Relaxed structures from a DFT study of an O vacancy near the interface of orthorhombic Hf0.5Zr0.5O2(100) on amorphous Al2O3

They can include metastable forms and reference structures, such as a clean host or a free molecule. Learned potentials proposed many of the starting structures, and made any amorphous part.

A periodic cell (Al54Hf25O180Zr25, charge -1, net moment 1 μB), relaxed in r2SCAN:
284
Lattice="11.3069 0 0 0.0483 11.343 0 0 0 24.4208" pbc="T T T"
O 6.188 1.595 0.093
O 7.112 3.969 0.069
O 8.608 6.116 0.149
O 3.622 8.19 0.111
O 7.506 8.688 0.104
O 4.484 10.775 0.089
O 1.423 3.417 0.19
O 4.687 4.47 0.208
O 8.925 2.16 0.446
O 10.076 10.066 0.389
O 11.101 6.43 0.498
O 1.795 10.961 0.529
Zr 4.123 6.377 1.044
Zr 6.412 11.107 0.952
Zr 1.918 1.644 1.145
Zr 8.868 4.252 1.156
Zr 11.105 8.276 1.252
Hf 5.528 3.049 1.469
Hf 1.055 5.038 1.463
Hf 7.542 7.213 1.501
Hf 3.242 9.734 1.461
Hf 9.869 0.631 1.567
O 3.794 1.819 1.815
O 10.684 3.967 2.024
O 8.165 10.931 1.956
O 1.563 8.609 2.06
O 5.93 6.153 2.216
O 9.404 7.95 2.397
O 0.43 1.163 2.517
O 2.789 5.58 2.527
O 5.083 10.208 2.471
O 7.301 3.416 2.565
O 6.072 1.21 2.698
O 3.86 7.977 2.731
O 8.381 5.668 2.786
O 10.573 10.296 2.866
O 0.321 6.544 3.036
O 7.077 8.533 3.109
O 2.643 10.932 3.127
O 9.364 1.765 3.183
O 4.854 3.934 3.217
Zr 4.346 0.648 3.722
Zr 8.798 9.66 3.695
Zr 11.256 2.943 3.757
Zr 2.095 7.448 3.788
Zr 6.57 5.12 3.856
Hf 7.569 1.845 4.067
Hf 2.979 4.085 4.058
Hf 9.875 6.366 4.084
Hf 5.315 8.655 4.086
Hf 0.801 10.929 4.104
O 3.126 2.001 4.589
O 7.699 11.111 4.618
O 9.998 4.364 4.673
O 5.431 6.615 4.691
O 0.948 8.883 4.651
O 2.385 5.835 5.122
O 9.211 8.098 5.09
O 4.682 10.389 5.13
O 0.147 1.281 5.17
O 6.934 3.532 5.191
O 5.783 1.309 5.37
O 1.34 3.535 5.424
O 8.069 5.843 5.377
O 3.547 8.126 5.384
O 10.352 10.375 5.432
O 8.823 2.011 5.837
O 4.319 4.282 5.839
O 11.136 6.577 5.807
O 6.615 8.849 5.81
O 2.088 11.072 5.849
Zr 1.955 1.776 6.413
Zr 8.756 4.085 6.39
Zr 4.22 6.344 6.39
Zr 11.008 8.641 6.397
Zr 6.508 10.91 6.383
Hf 9.993 0.625 6.716
Hf 5.493 2.886 6.733
Hf 0.963 5.141 6.712
Hf 7.76 7.423 6.707
Hf 3.266 9.691 6.743
O 3.796 1.705 7.298
O 10.59 3.971 7.305
O 6.076 6.25 7.252
O 1.539 8.577 7.298
O 8.319 10.811 7.306
O 2.726 5.654 7.716
O 0.464 1.104 7.767
O 7.263 3.412 7.776
O 9.524 7.952 7.764
O 5.057 10.195 7.811
O 6.156 1.15 8.035
O 8.458 5.673 7.989
O 3.904 7.949 8.01
O 10.658 10.2 8.031
O 1.617 3.384 8.064
O 9.405 1.759 8.493
O 4.897 3.976 8.496
O 0.375 6.283 8.452
O 7.166 8.499 8.465
O 2.692 10.8 8.512
Zr 4.398 0.58 9.045
Zr 6.629 5.16 9.012
Zr 2.124 7.381 9.009
Zr 11.112 2.862 9.058
Zr 8.849 9.714 9.073
Hf 9.884 6.394 9.348
Hf 0.827 10.823 9.3
Hf 7.605 1.862 9.411
Hf 3.097 4.008 9.364
Hf 5.384 8.576 9.405
O 5.369 6.534 9.835
O 3.195 1.966 9.941
O 0.935 8.809 9.918
O 10.065 4.368 10.003
O 7.714 11.176 9.969
O 0.187 1.185 10.336
O 2.441 5.726 10.253
O 7.005 3.586 10.374
O 9.306 8.113 10.421
O 4.745 10.329 10.525
O 8.062 5.89 10.553
O 10.305 10.434 10.632
O 5.738 1.35 10.715
O 1.308 3.475 10.734
O 3.523 8.062 10.677
O 6.787 8.892 11.017
O 8.888 2.022 11.175
O 4.357 4.23 11.236
O 11.125 6.607 11.189
O 2.113 10.909 11.204
Zr 1.891 1.552 11.543
Zr 4.108 6.274 11.647
Zr 11.068 8.757 11.65
Zr 8.63 4.168 11.663
Zr 6.529 10.865 11.701
Hf 0.807 5.054 11.897
Hf 7.888 7.422 11.967
Hf 3.402 9.543 12.121
Hf 10.024 0.62 12.166
Hf 5.348 2.741 12.212
O 5.915 6.836 12.352
O 10.46 4.118 12.671
O 2.353 5.933 12.745
O 8.455 10.683 12.704
O 3.437 1.971 12.775
O 1.512 8.538 12.801
O 0.402 1.636 12.954
O 7.1 3.4 12.987
O 8.332 5.716 13.116
O 9.685 8.086 13.136
O 11.12 10.36 13.119
O 6.119 0.922 13.214
O 5.211 9.798 13.207
O 3.824 7.708 13.45
O 7.395 8.268 13.835
O 9.434 1.97 13.917
O 1.376 3.876 13.918
Al 5.638 7.806 13.901
O 2.873 10.453 13.906
Al 10.976 2.974 13.96
O 4.418 3.81 14.143
Al 2.114 7.169 14.06
Al 8.688 9.514 14.077
Al 2.901 2.904 14.195
Al 1.204 9.924 14.198
Al 7.928 2.729 14.371
O 0.315 6.371 14.482
Al 10.183 7.357 14.748
Al 6.407 0.332 14.841
Al 7.695 5.735 14.764
O 5.943 6.084 14.805
Al 4.222 9.955 15.01
Al 4.482 5.181 15.208
O 1.587 8.433 15.3
O 7.788 10.553 15.261
O 8.117 4.136 15.434
Al 0.974 4.961 15.413
O 2.764 5.827 15.364
O 10.044 9.055 15.405
O 7.005 1.813 15.498
O 5.277 8.526 15.503
O 2.342 2.113 15.565
O 10.82 3.857 15.607
O 0.776 10.986 15.639
O 8.922 6.612 15.745
O 5.069 11.331 15.808
Al 1.642 0.915 16.52
O 3.246 9.943 16.531
Al 11.022 9.967 16.592
Al 9.388 3.965 16.686
O 4.446 4.891 16.961
Al 6.116 8.147 17.014
Al 2.22 8.648 16.959
Al 8.215 10.298 16.957
Al 7.331 1.984 17.193
O 1.173 5.235 17.233
O 9.08 2.31 17.314
O 7.854 8.627 17.335
O 6.65 6.455 17.438
O 9.814 10.891 17.442
Al 2.928 5.67 17.486
Al 4.341 11.013 17.497
O 7.289 0.286 17.739
Al 8.561 6.885 17.681
O 0.45 1.381 17.767
O 3.105 7.391 17.776
O 0.729 9.185 17.82
O 2.784 0.646 17.857
O 6.446 3.223 17.888
Al 5.938 4.856 17.92
O 5.346 9.429 17.934
O 9.008 5.081 17.998
Al 10.095 1.168 18.269
O 10.336 7.168 18.254
Al 0.217 5.866 18.599
O 5.059 0.316 19.006
Al 1.638 1.101 19.178
O 3.115 5.357 19.309
Al 0.044 8.352 19.31
Al 6.892 0.118 19.454
O 1.22 7.015 19.485
Al 5.006 9.23 19.622
O 1.682 2.86 19.745
O 5.858 4.94 19.685
O 7.99 6.816 19.718
O 10.211 2.143 19.796
O 10.863 4.756 19.794
Al 3.061 7.252 19.775
O 3.225 9.214 19.844
O 5.001 7.488 19.868
O 8.809 0.2 19.957
Al 9.048 5.147 19.968
O 0.524 11.197 19.98
O 9.824 8.916 20.137
O 4.453 2.841 20.344
O 8.119 3.713 20.311
Al 3.059 3.894 20.256
Al 6.314 6.464 20.346
O 6.433 10.029 20.349
O 6.822 1.635 20.354
Al 0.098 3.224 20.434
O 2.756 0.555 20.509
Al 4.435 1.086 20.451
Al 6.279 3.382 20.499
Al 8.607 1.995 20.631
Al 10.251 10.601 20.671
Al 2.054 10.251 20.754
O 0.821 8.95 20.975
Al 8.909 7.709 21.16
O 9.312 5.995 21.574
O 3.034 7.184 21.802
O 2.522 4.31 21.944
O 5.004 0.294 21.957
O 7.731 8.717 22.039
O 0.236 2.77 22.139
O 6.422 6.253 22.079
Al 6.332 10.298 22.107
O 6.259 3.507 22.303
O 8.753 2.054 22.388
O 0.464 6.352 22.431
Al 0.271 8.11 22.413
O 2.781 10.107 22.419
O 10.291 10.585 22.419
O 5.291 8.898 22.54
Al 2.126 5.914 22.657
Al 3.588 8.563 22.809
Al 1.812 2.997 22.94
O 9.861 7.998 22.882
Al 3.648 0.147 23.109
Al 6.58 7.781 23.115
Al 10.057 5.992 23.302
O 2.747 1.609 23.378
Al 7.338 2.479 23.444
Al 10.188 2.458 23.418
Al 6.054 4.971 23.413
Al 8.847 9.59 23.426
O 7.438 10.883 23.383
O 10.02 4.212 23.766
O 0.813 8.92 23.837
Al 0.245 10.668 23.851
O 11.141 1.104 24.254
O 5.899 6.682 24.327
O 2.419 5.854 24.378

A periodic cell (Al54Hf25O180Zr25, charge -2), relaxed in r2SCAN:
284
Lattice="11.3069 0 0 0.0483 11.343 0 0 0 24.4208" pbc="T T T"
O 6.183 1.596 0.093
O 7.106 3.971 0.077
O 8.601 6.12 0.138
O 3.62 8.206 0.113
O 7.498 8.69 0.094
O 4.499 10.767 0.074
O 1.416 3.433 0.177
O 4.683 4.465 0.202
O 8.903 2.152 0.429
O 10.081 10.065 0.39
O 11.094 6.412 0.488
O 1.808 10.974 0.52
Zr 4.111 6.383 1.04
Zr 6.407 11.119 0.964
Zr 1.916 1.68 1.155
Zr 8.861 4.256 1.156
Zr 11.115 8.243 1.266
Hf 5.518 3.055 1.474
Hf 1.056 5.012 1.524
Hf 7.541 7.216 1.498
Hf 3.242 9.755 1.462
Hf 9.867 0.627 1.572
O 3.808 1.788 1.803
O 10.666 3.967 2.022
O 8.163 10.925 1.951
O 1.573 8.653 2.066
O 5.93 6.154 2.212
O 9.379 7.974 2.364
O 0.426 1.154 2.519
O 2.808 5.619 2.542
O 5.085 10.225 2.472
O 7.296 3.423 2.568
O 6.081 1.216 2.702
O 3.866 7.999 2.73
O 8.381 5.675 2.787
O 10.565 10.302 2.875
O 0.294 6.663 2.988
O 7.066 8.536 3.105
O 2.646 10.937 3.141
O 9.355 1.769 3.171
O 4.835 3.937 3.208
Zr 4.344 0.661 3.722
Zr 11.294 2.957 3.735
Zr 8.796 9.642 3.69
Zr 6.553 5.114 3.85
Zr 2.104 7.462 3.776
Hf 2.909 4.091 4.028
Hf 7.574 1.844 4.066
Hf 9.9 6.316 4.086
Hf 5.313 8.663 4.085
Hf 0.799 10.931 4.101
O 3.122 1.993 4.598
O 7.695 11.106 4.615
O 9.973 4.332 4.683
O 5.434 6.626 4.693
O 0.954 8.892 4.661
O 2.378 5.856 5.138
O 9.222 8.073 5.075
O 4.685 10.393 5.138
O 0.147 1.275 5.181
O 6.931 3.527 5.194
O 5.782 1.308 5.374
O 1.355 3.516 5.448
O 8.055 5.835 5.378
O 3.55 8.132 5.384
O 10.341 10.366 5.435
O 8.812 1.996 5.847
O 4.327 4.292 5.845
O 11.134 6.563 5.807
O 6.625 8.85 5.811
O 2.086 11.063 5.859
Zr 1.958 1.764 6.417
Zr 8.751 4.077 6.384
Zr 4.215 6.335 6.377
Zr 11.011 8.633 6.382
Zr 6.511 10.912 6.374
Hf 9.998 0.621 6.709
Hf 5.488 2.892 6.724
Hf 0.971 5.133 6.704
Hf 7.761 7.413 6.695
Hf 3.267 9.686 6.74
O 3.8 1.702 7.306
O 10.592 3.962 7.31
O 6.074 6.252 7.259
O 1.539 8.567 7.302
O 8.321 10.804 7.31
O 2.728 5.646 7.727
O 0.463 1.099 7.781
O 7.256 3.409 7.785
O 9.522 7.947 7.758
O 5.059 10.19 7.814
O 6.16 1.143 8.037
O 8.457 5.669 7.993
O 3.902 7.946 8.014
O 10.663 10.191 8.03
O 1.618 3.377 8.073
O 9.405 1.755 8.499
O 4.896 3.971 8.507
O 0.374 6.278 8.454
O 7.167 8.492 8.47
O 2.693 10.798 8.518
Zr 4.4 0.578 9.039
Zr 6.625 5.158 9.007
Zr 2.123 7.377 9.004
Zr 11.11 2.861 9.053
Zr 8.849 9.71 9.06
Hf 9.882 6.391 9.34
Hf 0.824 10.822 9.298
Hf 7.602 1.862 9.405
Hf 3.094 4.01 9.362
Hf 5.383 8.573 9.398
O 5.365 6.532 9.842
O 3.199 1.964 9.946
O 0.937 8.806 9.921
O 10.064 4.367 10.008
O 7.716 11.172 9.97
O 0.184 1.18 10.347
O 2.437 5.724 10.261
O 7 3.582 10.383
O 9.305 8.108 10.42
O 4.747 10.326 10.53
O 8.059 5.886 10.556
O 10.305 10.43 10.63
O 5.74 1.346 10.713
O 1.308 3.472 10.737
O 3.521 8.061 10.682
O 6.783 8.887 11.024
O 8.886 2.022 11.18
O 4.355 4.23 11.245
O 11.124 6.605 11.192
O 2.115 10.907 11.211
Zr 1.896 1.551 11.54
Zr 4.108 6.274 11.648
Zr 11.068 8.753 11.644
Zr 8.632 4.165 11.66
Zr 6.535 10.862 11.695
Hf 0.808 5.054 11.895
Hf 7.887 7.418 11.964
Hf 3.406 9.543 12.12
Hf 10.032 0.619 12.157
Hf 5.354 2.739 12.202
O 5.916 6.83 12.359
O 10.463 4.117 12.674
O 2.351 5.933 12.749
O 8.458 10.682 12.701
O 3.441 1.97 12.777
O 1.511 8.536 12.805
O 0.407 1.634 12.956
O 7.101 3.4 12.992
O 8.335 5.713 13.12
O 9.683 8.082 13.134
O 11.12 10.357 13.117
O 6.12 0.92 13.208
O 5.213 9.797 13.218
O 3.826 7.707 13.456
O 7.396 8.266 13.834
O 9.44 1.966 13.918
O 1.378 3.877 13.92
Al 5.641 7.803 13.905
O 2.873 10.45 13.908
Al 10.981 2.971 13.96
Al 2.114 7.169 14.06
Al 8.689 9.511 14.071
Al 2.901 2.899 14.196
O 4.416 3.807 14.154
Al 1.204 9.92 14.194
Al 7.934 2.724 14.368
O 0.312 6.37 14.488
Al 10.176 7.351 14.744
Al 6.406 0.325 14.834
Al 7.696 5.724 14.766
O 5.945 6.078 14.811
Al 4.224 9.952 15.009
Al 4.48 5.18 15.212
O 1.588 8.432 15.302
O 7.785 10.545 15.256
O 8.127 4.127 15.437
Al 0.975 4.96 15.414
O 2.764 5.829 15.367
O 10.044 9.049 15.4
O 7.012 1.803 15.491
O 5.277 8.521 15.509
O 2.329 2.111 15.564
O 10.825 3.849 15.612
O 0.773 10.981 15.634
O 8.916 6.611 15.746
O 5.069 11.331 15.807
Al 1.625 0.915 16.521
O 3.248 9.942 16.531
Al 11.02 9.962 16.586
Al 9.394 3.948 16.695
O 4.441 4.893 16.966
Al 6.111 8.144 17.022
Al 2.22 8.649 16.96
Al 8.211 10.291 16.951
Al 7.334 1.979 17.186
O 1.173 5.238 17.234
O 9.08 2.297 17.329
O 7.85 8.623 17.335
O 6.647 6.452 17.442
O 9.808 10.878 17.431
Al 2.926 5.675 17.49
Al 4.337 11.017 17.496
O 7.281 0.28 17.728
Al 8.561 6.881 17.681
O 0.433 1.367 17.771
O 3.109 7.395 17.775
O 0.73 9.189 17.819
O 2.777 0.648 17.852
O 6.446 3.225 17.863
Al 5.935 4.853 17.922
O 5.346 9.434 17.941
O 9.022 5.079 17.996
O 10.336 7.176 18.249
Al 10.076 1.139 18.306
Al 0.215 5.873 18.596
O 5.056 0.333 19.001
Al 1.63 1.105 19.174
O 3.117 5.363 19.311
Al 0.042 8.358 19.31
Al 6.883 0.129 19.442
O 1.222 7.023 19.477
Al 5.012 9.228 19.632
O 1.688 2.868 19.735
O 5.859 4.934 19.685
O 7.995 6.813 19.715
O 10.222 2.168 19.799
O 10.87 4.771 19.798
Al 3.061 7.256 19.784
O 3.229 9.216 19.845
O 8.845 0.222 19.906
O 5.007 7.486 19.864
Al 9.055 5.155 19.975
O 0.521 11.198 19.976
O 9.82 8.922 20.134
O 6.841 1.641 20.343
O 4.457 2.843 20.349
O 8.12 3.726 20.31
Al 3.064 3.899 20.258
Al 6.319 6.459 20.345
O 6.44 10.043 20.345
Al 0.11 3.239 20.439
O 2.749 0.558 20.499
Al 4.424 1.088 20.453
Al 6.284 3.383 20.518
Al 8.619 2.013 20.627
Al 10.258 10.601 20.675
Al 2.054 10.254 20.755
O 0.818 8.954 20.973
Al 8.914 7.713 21.169
O 9.316 6 21.577
O 3.03 7.191 21.799
O 2.522 4.321 21.937
O 5 0.294 21.95
O 7.725 8.715 22.032
O 0.244 2.774 22.137
O 6.422 6.247 22.076
Al 6.331 10.302 22.11
O 6.272 3.501 22.312
O 8.761 2.049 22.379
O 0.466 6.356 22.424
Al 0.273 8.114 22.418
O 2.782 10.117 22.414
O 10.296 10.594 22.419
O 5.287 8.895 22.521
Al 2.126 5.92 22.67
Al 3.584 8.571 22.815
Al 1.817 3.009 22.941
O 9.861 8.009 22.873
Al 3.647 0.155 23.117
Al 6.576 7.779 23.111
Al 10.063 5.987 23.313
O 2.762 1.627 23.365
Al 10.192 2.456 23.416
Al 6.052 4.968 23.421
Al 8.847 9.595 23.437
O 7.444 10.888 23.375
Al 7.362 2.471 23.469
O 10.002 4.205 23.754
O 0.82 8.918 23.839
Al 0.253 10.667 23.868
O 11.138 1.109 24.259
O 5.894 6.681 24.32
O 2.431 5.858 24.381

A periodic cell (Al54Hf25O180Zr25, charge -2), relaxed in r2SCAN:
284
Lattice="11.3069 0 0 0.0483 11.343 0 0 0 24.4208" pbc="T T T"
O 6.11 1.667 0.11
O 7.132 3.998 0.088
O 8.631 6.114 0.144
O 3.631 8.2 0.107
O 7.542 8.671 0.072
O 1.49 3.402 0.228
O 4.703 4.51 0.204
O 8.911 2.157 0.449
O 10.066 10.066 0.374
O 11.109 6.423 0.495
O 1.752 10.908 0.513
Zr 6.345 11.171 0.978
Zr 4.13 6.424 1.053
Zr 1.994 1.529 1.165
Zr 8.893 4.258 1.168
Zr 11.11 8.291 1.207
Hf 1.071 5.027 1.416
Hf 5.527 3.147 1.526
Hf 7.567 7.227 1.49
Hf 3.231 9.805 1.478
Hf 9.869 0.625 1.589
O 8.152 10.95 1.945
O 10.704 3.916 2.033
O 1.56 8.5 2.012
O 3.588 2.431 2.134
O 5.976 6.152 2.196
O 9.449 7.945 2.406
O 2.805 5.5 2.484
O 5.129 10.144 2.481
O 0.504 1.151 2.564
O 7.347 3.415 2.583
O 5.989 1.247 2.654
O 3.879 7.922 2.733
O 8.434 5.679 2.775
O 10.561 10.303 2.859
O 0.359 6.386 3.079
O 7.101 8.506 3.127
O 9.372 1.734 3.212
O 4.997 4.041 3.336
O 2.572 10.577 3.335
Zr 4.157 0.614 3.478
Zr 8.781 9.659 3.695
Zr 11.197 2.913 3.819
Zr 2.104 7.415 3.772
Zr 6.643 5.176 3.875
Hf 3.054 3.946 3.981
Hf 7.523 1.849 4.077
Hf 9.904 6.39 4.088
Hf 5.3 8.687 4.088
Hf 0.764 10.869 4.16
O 3.015 1.91 4.605
O 0.849 8.782 4.639
O 7.694 11.116 4.607
O 10.001 4.354 4.66
O 5.473 6.635 4.713
O 2.416 5.785 5.076
O 9.206 8.102 5.099
O 0.111 1.272 5.196
O 6.96 3.571 5.213
O 4.671 10.412 5.156
O 5.865 1.346 5.419
O 1.308 3.532 5.401
O 8.121 5.85 5.396
O 3.53 8.114 5.37
O 10.333 10.36 5.452
O 8.822 2.017 5.838
O 11.12 6.542 5.837
O 6.617 8.861 5.81
O 4.271 4.224 5.856
O 1.997 11.031 5.939
Zr 4.209 6.31 6.35
Zr 1.942 1.763 6.419
Zr 8.752 4.083 6.41
Zr 11.001 8.617 6.412
Zr 6.474 10.932 6.365
Hf 9.97 0.617 6.729
Hf 5.5 2.877 6.737
Hf 0.984 5.122 6.694
Hf 7.739 7.428 6.702
Hf 3.279 9.69 6.727
O 6.071 6.216 7.245
O 3.789 1.68 7.3
O 10.594 3.958 7.307
O 1.54 8.548 7.294
O 8.302 10.809 7.32
O 2.726 5.651 7.713
O 0.442 1.101 7.792
O 7.269 3.402 7.797
O 9.505 7.94 7.769
O 5.06 10.19 7.831
O 8.454 5.659 8.002
O 3.91 7.94 7.996
O 10.65 10.186 8.043
O 6.142 1.151 8.067
O 1.621 3.374 8.058
O 9.394 1.759 8.508
O 4.896 3.967 8.518
O 0.374 6.271 8.462
O 7.155 8.478 8.476
O 2.693 10.778 8.535
Zr 4.386 0.574 9.049
Zr 6.62 5.158 9.015
Zr 2.124 7.379 8.992
Zr 11.11 2.857 9.056
Zr 8.833 9.709 9.068
Hf 9.882 6.388 9.344
Hf 0.821 10.818 9.3
Hf 7.592 1.861 9.421
Hf 3.093 4.006 9.362
Hf 5.369 8.578 9.399
O 5.36 6.532 9.84
O 3.187 1.966 9.947
O 0.931 8.801 9.921
O 10.057 4.36 10.009
O 7.712 11.174 9.983
O 2.44 5.723 10.253
O 0.178 1.179 10.352
O 6.99 3.582 10.395
O 9.302 8.106 10.424
O 4.741 10.325 10.542
O 8.055 5.884 10.561
O 10.3 10.428 10.636
O 5.731 1.343 10.729
O 1.301 3.471 10.731
O 3.518 8.062 10.677
O 6.783 8.889 11.024
O 8.88 2.021 11.191
O 11.118 6.601 11.198
O 2.108 10.906 11.216
O 4.348 4.228 11.251
Zr 1.89 1.549 11.544
Zr 4.104 6.273 11.645
Zr 11.065 8.751 11.645
Zr 8.629 4.166 11.666
Zr 6.529 10.861 11.705
Hf 0.805 5.051 11.893
Hf 7.884 7.419 11.965
Hf 3.402 9.541 12.121
Hf 10.028 0.616 12.162
Hf 5.353 2.741 12.211
O 5.913 6.829 12.358
O 10.461 4.115 12.677
O 2.347 5.933 12.746
O 8.455 10.681 12.707
O 3.436 1.968 12.78
O 1.51 8.535 12.805
O 0.405 1.632 12.96
O 7.1 3.402 13
O 8.335 5.714 13.124
O 9.682 8.082 13.138
O 11.118 10.355 13.122
O 6.122 0.92 13.219
O 5.21 9.794 13.221
O 3.823 7.704 13.455
O 7.393 8.264 13.836
O 9.44 1.964 13.925
O 1.378 3.875 13.92
Al 5.639 7.799 13.906
O 2.873 10.45 13.909
Al 10.979 2.97 13.963
Al 2.112 7.167 14.06
Al 8.688 9.509 14.074
Al 2.899 2.897 14.199
O 4.416 3.801 14.158
Al 1.204 9.92 14.195
Al 7.935 2.724 14.373
O 0.312 6.367 14.492
Al 10.177 7.35 14.746
Al 6.41 0.325 14.842
Al 7.696 5.722 14.769
O 5.945 6.074 14.812
Al 4.226 9.95 15.007
Al 4.48 5.176 15.214
O 1.588 8.431 15.302
O 7.788 10.543 15.261
O 8.13 4.126 15.443
Al 0.977 4.957 15.415
O 2.764 5.825 15.367
O 10.044 9.047 15.405
O 7.016 1.803 15.499
O 5.277 8.518 15.511
O 2.328 2.115 15.572
O 10.827 3.847 15.614
O 0.774 10.983 15.637
O 8.917 6.609 15.749
O 5.07 11.329 15.808
Al 1.622 0.918 16.525
O 3.251 9.938 16.53
Al 11.022 9.963 16.587
Al 9.398 3.946 16.699
O 4.442 4.89 16.969
Al 6.113 8.144 17.024
Al 2.224 8.645 16.957
Al 8.218 10.289 16.956
Al 7.339 1.98 17.192
O 1.176 5.229 17.237
O 9.084 2.3 17.343
O 7.852 8.621 17.338
O 6.651 6.449 17.443
O 9.815 10.878 17.439
Al 2.927 5.668 17.494
Al 4.338 11.013 17.495
O 7.29 0.28 17.727
Al 8.563 6.879 17.682
O 0.432 1.374 17.778
O 3.109 7.388 17.775
O 0.734 9.186 17.816
O 2.773 0.641 17.854
O 6.449 3.225 17.867
Al 5.937 4.852 17.924
O 5.347 9.433 17.944
O 9.029 5.076 18.002
O 10.341 7.167 18.246
Al 10.078 1.141 18.321
Al 0.218 5.862 18.599
O 5.066 0.352 18.981
Al 1.629 1.108 19.176
O 3.118 5.358 19.318
Al 0.044 8.351 19.298
Al 6.886 0.137 19.438
O 1.224 7.016 19.477
Al 5.021 9.218 19.636
O 1.693 2.867 19.746
O 5.864 4.932 19.689
O 8 6.813 19.713
O 10.233 2.166 19.826
O 10.879 4.762 19.809
Al 3.066 7.254 19.78
O 3.236 9.214 19.837
O 8.851 0.229 19.901
O 5.011 7.476 19.853
Al 9.062 5.149 19.972
O 0.525 11.199 19.975
O 9.823 8.919 20.122
O 6.848 1.644 20.349
O 8.124 3.725 20.315
Al 3.069 3.896 20.268
Al 6.326 6.458 20.344
O 6.444 10.05 20.335
Al 4.427 1.093 20.43
O 4.464 2.846 20.353
O 2.753 0.56 20.499
Al 0.123 3.236 20.467
Al 6.291 3.386 20.526
Al 8.624 2.015 20.643
Al 2.06 10.25 20.743
Al 10.257 10.597 20.66
O 0.818 8.954 20.954
Al 8.916 7.712 21.163
O 9.317 5.993 21.574
O 3.033 7.191 21.791
O 5.013 0.303 21.919
O 2.541 4.299 21.959
O 7.739 8.738 22.02
O 6.447 6.255 22.074
Al 6.332 10.307 22.106
O 0.275 2.761 22.167
O 6.274 3.518 22.321
O 8.758 2.069 22.4
O 0.471 6.34 22.416
Al 0.276 8.096 22.385
O 2.784 10.107 22.399
O 10.273 10.604 22.404
O 5.297 8.873 22.462
Al 2.138 5.916 22.653
Al 3.602 8.571 22.817
O 9.866 7.999 22.858
Al 1.849 2.986 22.988
Al 3.684 0.123 23.085
Al 6.589 7.791 23.099
Al 10.064 5.988 23.301
O 2.785 1.577 23.417
Al 10.2 2.452 23.433
Al 6.07 4.99 23.429
Al 8.828 9.61 23.422
O 7.428 10.908 23.379
Al 7.339 2.485 23.485
O 10.054 4.208 23.777
O 0.798 8.923 23.796
Al 0.219 10.669 23.831
O 11.139 1.099 24.27
O 5.91 6.706 24.318
O 2.418 5.876 24.368
O 4.571 10.66 24.389
